Compound & Symmetry & System & Theory & Remark & Result \\
\hline
Si(111), with one H on each top Si atom & - & band of the torsion of CH3 bonded to N (mixed with the torsion of CH3 bonded to C; Hf-N stretch of N bonded to two C and Hf; one mode per cell) at the reacting site after the step Si-H* + Hf(NEtMe)4 → Si-Hf(NEtMe)3* + HNEtMe, 1.2 nm² cell & r2SCAN+rVV10 & the product may have lower forms & harmonic frequency 310 cm^-1; harmonic frequency ω of the deuterated analog (D for H) 261 cm^-1 \\
unsupported 8-cation-layer ZrO$_2$ (110) slab cleaved from the monoclinic P21/c phase & - & 2 O per face in a 39 Å² surface unit cell, each replaced with 2 F & one-shot HSE06 on r2SCAN+rVV10 orbitals and geometries & not checked against measurements; the k-mesh can miss a band edge & ionisation energy I (mean of top and bottom faces) 10.43 eV; average electron affinity (EA) of the top and bottom surfaces 4.89 eV; calculated band gap E$_g$ (counting any surface states) 5.55 eV \\
(0001)-oriented crystalline SiO$_2$ (α-quartz) with 9.7 geminal surface hydroxyls per nm² & - & surface O atom (bonded to H and Si, and to B of the adsorbate; donating an H bond to O; level with the adsorbate-free surface's top heavy atom) beside intact adsorbed BCl3, 0.70 nm⁻² coverage & r2SCAN on r2SCAN+rVV10 geometries & - & ground-state Bader charge of O -1.55 e; Q$_{Bader}$ of O (final state, incl. core-hole charge) -0.94 e \\
adsorbate-free Cu(100) surface & - & ordered monolayer of the phosphonic acid C6H7O3P (R-PO(OH)2 → RPO3* + H2, R = phenyl), 3.94 × 10¹⁴ molecules/cm², 2 per cell & r2SCAN+rVV10 on rev-vdW-DF2 geometries & this kind of calculation missed its lab check; such changes were mostly too negative & change in work function after coating (Δφ) -0.19 eV \\
gas-phase dissociative ionization e⁻ + Ru(MeCp)H → RuH + MeCp⁺ + 2 e⁻ & - & - & PBE0-D3(BJ)//ωB97X-D3(BJ) & not checked against measurements; a ground state's spin is unsure & thermodynamic threshold (T = 0 K) 11.48 eV \\
Al$_3$Sc & - & large monolayer-high island on the (111) surface, L12 structure, unreconstructed, Wulff shape at 0 K from the A step (close-packed, with a square microfacet), the B step (close-packed, with a triangular microfacet) and the open step along [11-2] & RPBE on rescaled PBEsol geometries & the same calculation in r2SCAN+rVV10 missed its lab check & island width ratio w$_{max}$/w$_{min}$ 1.15; fraction of the island perimeter made up of A steps 68 %; island perimeter fraction L_B/L$_{total}$ of B steps 32 %; fraction of the island perimeter made up of open steps along [11-2] 0.0 % \\
MoO(C$_2$H$_5$)F$_3$/Mo(110) adsorption system & - & - & r2SCAN+rVV10//rev-vdW-DF2 & the same calculation in rev-vdW-DF2 missed its lab check; some starts fell apart, so it may be short-lived & formation energy referenced to solid Mo and gas-phase CH$_4$, HF, H$_2$O and H$_2$ -3.53 eV \\
subsurface interstitial C under the stepped Ir(211) surface & - & 1.4 C atoms/nm², most stable site 2.15 to 4.3 Å deep & RPBE on rescaled rev-vdW-DF2 geometries & the same calculation in rev-vdW-DF2 missed its lab check on pure metals & reaction energy for CH$_4$(g) → C(absorbed) + 2 H$_2$(g) (negative if exothermic) 3.77 eV; E$_{rel}$ with respect to C_ads 2.27 eV \\
amorphous InGaZnO4 (cooled at 3 K/ps) & - & O atom (neighbours Zn at 1.86 Å (which has 4 O), In at 2.06 Å (6 O), In at 2.09 Å (6 O)), defect-free, quenched sample 1, 1 eV broadening, energy scale calibrated to ZnO's measured peak & r2SCAN with a full core hole & not checked against measurements; a learned potential made the glass & O K-edge XANES peak height (absolute cross section, peak 1 of 4) 1.09 Mb; O K-edge XAS intensity at the top of peak 2 of 4 (as a cross section) 0.63 Mb; σ$_{abs}$ at the 3rd of 4 O K-edge peaks 0.56 Mb; maximum cross-section of the 4th of 4 peaks in the O K-edge absorption spectrum 0.48 Mb \\
free-standing (01-11) film of 6 cation layers cut from hexagonal (P-3m1) La2O3 & - & planes indexed in a 3.9 × 3.9 × 6.1 Å lattice, (2×1) surface mesh, loading of 5 HF/55 Å² on each face & LDA on r2SCAN+rVV10 geometries & not checked against measurements; sensitive to the arrangement of H & magnitude of the vacuum-level offset between the two faces 0.00 eV \\
a-HfO$_2$ with a surface OH coverage of 6.7 per nm² & - & reaction O-H* + PCl3 → O-PCl2* + HCl, surface cell area 1.19 nm² & r2SCAN+rVV10 & one patch of a glass that a learned potential made; other bonds change too & length of the P-O bond created by the reaction, measured in the product 1.56 Å \\
a-InGaO (In:Ga = 3:1) & - & O atom (bonded to 3 In; to 3 In and 1 Ga without the defect; 2.56 Å from the defect) at an O vacancy holding one H (charge +1; as H on metal; the missing O was bonded to 4 In; nearest metals In at 2.0 Å, In at 2.4 Å, In at 2.5 Å, In at 2.6 Å and In at 3.2 Å) & LAK on r2SCAN geometries & such values missed their lab check; a learned potential made the glass & ¹⁷O quadrupolar coupling constant C_Q 3.00 MHz \\
clean AlN(0001)-2×2 with Al adatoms & - & reaction SiH4(g) → SiH3* + H* (dissociative adsorption; SiH3 goes to the Al adatom and H to the Al rest atom) at an adatom and the nearest rest atom (bare Al and bare Al), 1.00 nm² cell & transition-state theory on HSE06-D3(BJ)//r2SCAN+rVV10 & r2SCAN+rVV10 missed its lab check on barriers; other bonds change too & log10 reaction rate (s⁻¹ per free site, from the gas, 1 Torr, 1600 °C) 4.6 \\
wurtzite GaN & - & Ge atom occupying a N lattice site, charge 0, spin 1/2, about C1 symmetry, nucleus: Ga with 3 N at 1.91 to 1.93 Å and 1 Ge at 2.33 Å, 2.33 Å from the atom with the most spin & r2SCAN on HSE06 geometries & the isotropic part lacks core polarization; in a test radical the isotropic part was over 25% off the all-electron value & Fermi contact term for ⁶⁹Ga 174 MHz; Ga-69 dipolar hyperfine constant A$_{dip}$ (A∥ = A$_{iso}$ + 2A_dip) 61.4 MHz \\
Ti5 cluster on freestanding monolayer MoS$_2$ with one in 16 top S atoms missing & - & putative global minimum, unreacted with the surface & rev-vdW-DF2 & the same calculation in r2SCAN+rVV10 missed its lab check; each separated part has a vacancy of its own; rests on an intact structure that is metastable against reacting with the surface; the flat form isn't level & energy gain per atom on clustering of isolated adatoms (positive if clustering is favorable) -1.19 eV; energy cost of splitting off one atom as an isolated adatom -1.22 eV; energy required to break up into separate 3- and 2-atom clusters on the surface 0.16 eV \\
CaCu5-type LaCu$_5$ & P6/mmm, #191 & - & r²SCAN & not checked against measurements & S$_F$, summed over both spins 30.3 Å⁻²; Fermi velocity averaged over the Fermi surface 5.45 ×10⁵ m/s; g(E$_F$), electronic density of states per atom at the Fermi level 0.631 states/(eV atom) \\
substitutional Mo atom in the top layer of Nb(110) & - & - & RPBE on rescaled rev-vdW-DF2 geometries & the same calculation in rev-vdW-DF2 missed its lab check on pure metals & formation energy of substitutional Mo on the Nb site (referenced to the elemental solids) 0.08 eV; seg. energy (ref. like site at depth 4.6 Å, negative favors this site) 0.34 eV \\
O(2×2)/Ru(0001) surface with hcp-site O at 1/4 ML coverage & - & surface Ru atom (bonded to H and 9 Ru, and to C of the adsorbate; 1.2 Å below the adsorbate-free surface's top heavy atom) beside reacted AlHMe2 (split into CH4Al (on O and Ru) and CH3 (on Ru)), 0.99 nm⁻² coverage & PBEsol ΔSCF on r2SCAN+rVV10 geometries & its lab check passed, but had no case like this; other products may be lower & ruthenium 3d5/2 electron binding energy below the Fermi level after calibration against a single experimental peak 279.68 eV; Ru 3d5/2 binding energy shift relative to the substrate peak -0.32 eV \\
gas-phase EI fragmentation pathway Rh(OH)$_3$ + e⁻ → [Rh(OH)$_2$]⁺ + OH + 2e⁻ & - & - & CCSD(T)//ωB97X-D3(BJ) & not checked against measurements; some of this molecule's thresholds have a large triples correction; a ground state's spin is unsure & thermodynamic threshold (T = 0 K) 11.90 eV \\
a shorted capacitor of wurtzite Al0.67Sc0.33N (0001) between Al(111) electrodes & - & 8 cation planes thick, ordered alloy with zigzag chains of the rarer cation, fcc Al strained to fit the film, abrupt single-domain model, with 1/3 N added for each outermost cation at its top interface, polarized away from the top interface & r2SCAN+rVV10 & the same calculation in HSE06 missed its lab check; an electrode reconstructed & electron barrier height for polarization directed away from the interface 0.84 eV; Schottky barrier for electrons Φ$_{Bn}$ (P toward the contact) 1.14 eV; hole Schottky barrier height with polarization pointing away from the interface 2.52 eV; hole injection barrier at the electrode to which the polarization points 2.22 eV \\
ring opening of SiH$_2$(SiH$_2$)$_3$ (an amorphous Si cluster model) by HF$_2$⁻ in aqueous solution at the Si-Si bond of SiH$_2$-SiH$_2$ & - & 1 M etchant, 3 more waters treated explicitly, associative channel & ωB97M-V/SMD//B3LYP-D4 & this method missed its lab check & Δ‡G at 25 °C (greatest increase from the reactants or any preceding local minimum) 55.3 kJ/mol; log10 of the Eyring rate constant per bond (s⁻¹) at 25 °C and 1 M etchant 3.1; common logarithm of the per-bond second-order rate constant k$_2$ in L mol⁻¹ s⁻¹ (Eyring theory, 25 °C, infinite dilution) 3.1 \\
SiCl$_2$SiCl$_3$ adsorbed on the NiSi (010) facet terminated by nickel and silicon (b axis shortest, c axis longest) & - & - & RPBE//rev-vdW-DF2 & the same calculation in rev-vdW-DF2 missed its lab check & formation energy taking HCl(g), SiH$_4$(g) and H$_2$(g) as reference states -3.25 eV \\
3C-SiC & F-43m, #216 & Si vacancy defect, 3C polytype, charge +1, spin 1/2, about C2v symmetry, nucleus: Si with 4 C at 1.86 to 1.90 Å, 3.72 Å from the atom with the most spin, mean of 4 alike & r2SCAN on HSE06 geometries & a lower, rearranged state exists; the state is in doubt; may be spin-contaminated & ∫(ρ↑ − ρ↓) dV over the atom's Voronoi cell -0.002 electrons \\
ζ-Fe2N-type W$_2$C & - & - & RPBE//rev-vdW-DF2 & not checked against measurements & G$_f$ at 200 °C (harmonic phonon calculation) -0.038 eV/atom; G$_f$ at 300 °C (harmonic phonon calculation) -0.040 eV/atom; G$_f$ at 400 °C (harmonic phonon calculation) -0.043 eV/atom \\
rutile TiO2 with 5 Sn for Ti in 8 formula units & - & one quasi-random cell, stress-free, space group Imm2, the ideal rutile cell's axes a ≤ b & LDA & not checked against measurements; the cell is polar, so this may be a frozen ferroelectric's response; undoped rutile TiO2 comes out much too soft; includes local shifts around the defects & ionic polarization calculated from formal charges 4.4 μC/cm2 \\
Ru_Mo defect 2.4 Å beneath the Si-terminated (110) surface of Mo$_3$Si & - & - & rev-vdW-DF2 & - & Ru z-coordinate relative to the top atoms of the clean slab (positive towards vacuum) -2.42 Å; Ru offset from the lattice site 0.05 Å; nearest Ru–Si separation 2.47 Å; nearest Ru–Mo separation 2.51 Å; Bader net atomic charge Q(Ru) -0.62 e; maximal displacement magnitude among host atoms 0.12 Å \\
gaseous OsOCl4 & - & name: tetrachlorooxoosmium & B2GP-PLYP-D3(BJ)//ωB97X-D3(BJ) & not checked against measurements & vertical ionisation energy (VIE) 10.07 eV; ionization energy (adiabatic) 10.02 eV; EA (vertical) 3.01 eV; adiabatic EA 3.68 eV; anion vertical detachment energy 3.87 eV \\
interstitial Ge in amorphous SiO$_2$ & - & charge state 0, averaged over the lowest-energy site in each cell & DD-PBE0 on r2SCAN geometries & not checked against measurements; a learned potential made the glass & solution energy referenced to the isolated Ge atom -0.89 eV \\
Al-doped polar orthorhombic ZrO$_2$ (Pca2₁) with Al on 6.25% of cation sites and charge-compensating vacancies on 1.56% of O sites & - & epitaxially strained to the (001) plane of the polar phase at +1% biaxial strain, in its own lowest-energy orientation, single Zr$_{30}$Al$_2$O$_{63}$ SQS & GGA-PBEsol & not checked against measurements & energy relative to the polar orthorhombic Pca2_1 film -4.1 meV per formula unit \\
cubic Al & Fm-3m, #225 & (5 -1 1) surface plane, non-reconstructed, misoriented from the (100) plane & GGA-PBEsol & not checked against measurements & specific surface energy 1.15 J m⁻² \\
non-crystalline sp² BN & - & reaction B-N + NH3 → B-NH2 + H-N of one molecule with one B-N bond, one bond chosen for a low-lying TS, d(B–N) = 1.48 Å, ∠B–N–B = 102° and 143° from this bond, 3 N on the attacked B, 3 B on the leaving N & r2SCAN+rVV10 & this method missed its lab check on reaction energies; the glass is a bond-switching model; other bonds change too & Δ$_r$G at 25 °C and gas partial pressures of 1 bar each -1.97 eV; Δ$_r$G at 400 °C and gas partial pressures of 1 bar each -1.35 eV; Δ$_r$G at 900 °C and gas partial pressures of 1 bar each -0.57 eV \\
gaseous PtS⁻ & - & doublet, anion of: platinum monosulfide & ωB97X-D3(BJ) & - & d(Pt–S) 2.098 Å \\